compound  space group  functional  result  observed
Tl2CO3  #36  DFT (r2SCAN)  density 7.18 g/cm³; energy above competing phases 48 meV/atom; cohesive energy 4.56 eV/atom  Tl2CO3 (monoclinic, C2/m): density 7.11 g/cm³ (298 K)
K2Sr3O4  #166  DFT (r2SCAN)  density 3.44 g/cm³; energy above competing phases 62 meV/atom; cohesive energy 4.36 eV/atom; states at Fermi level 0.09 per eV per atom  -
Ba3PbS  #62  DFT-PBE  density 5.06 g/cm³; energy above competing phases 21 meV/atom; cohesive energy 3.50 eV/atom  -
Mg2NiRu3Sb2  P-4m2  DFT (r2SCAN)  density 9.01 g/cm³; energy above competing phases 93 meV/atom; cohesive energy 4.21 eV/atom; states at Fermi level 0.31 per eV per atom  -
Cs5AgAs2  #166  r2SCAN+rVV10  density 4.89 g/cm³; energy above competing phases -12 meV/atom; cohesive energy 2.14 eV/atom  -
Ag2ICl  #155  DFT (r2SCAN)  density 4.06 g/cm³; energy above competing phases 90 meV/atom; cohesive energy 2.46 eV/atom  -
Au4In3Sn5  #4  DFT (r2SCAN)  density 9.73 g/cm³; energy above competing phases 49 meV/atom; cohesive energy 3.23 eV/atom; states at Fermi level 0.39 per eV per atom  -
Mn2O3  #148  DFT (r2SCAN)  density 5.23 g/cm³; energy above competing phases 4 meV/atom; cohesive energy 5.06 eV/atom  Mn2O3 (Ia-3): cohesive energy 2267.9 kJ/mol, or 4.701 eV per atom (enthalpy of atomisation at 298 K); Mn2O3 (phase not stated): density 4.89 g/cm³ (298 K)
LuAuSe2  #166  r2SCAN+rVV10  density 7.79 g/cm³; cohesive energy 4.63 eV/atom  -
BiNiO(AsO4)  #2  r2SCAN+U  density 6.71 g/cm³; energy above competing phases -11 meV/atom  -
KPb2AcO6  Pmn21  DFT (r2SCAN)  density 8.45 g/cm³; cohesive energy 4.52 eV/atom  -
FeNbI6  #2  r2SCAN+U  density 5.38 g/cm³; energy above competing phases 93 meV/atom; states at Fermi level 0.11 per eV per atom  -
NaOH  #99  r2SCAN+D3  density 2.16 g/cm³; energy above competing phases 91 meV/atom  NaOH (Cmcm): density 2.03 g/cm³
GdMgPd  #189  DFT (r2SCAN)  density 7.24 g/cm³; energy above competing phases -19 meV/atom; cohesive energy 3.92 eV/atom; states at Fermi level 0.64 per eV per atom  -
Nb4Rh3B3  Pm-3m  DFT (r2SCAN)  density 8.51 g/cm³; energy above competing phases 512 meV/atom; cohesive energy 6.29 eV/atom; states at Fermi level 0.89 per eV per atom  -
Tl2TiF6  #225  r2SCAN+rVV10  density 6.28 g/cm³; cohesive energy 4.65 eV/atom  -